First-principles data

According to PBE+D3(BJ), Ga2InBN4 [Cm] has a theoretical electronic band gap of 1.1 eV.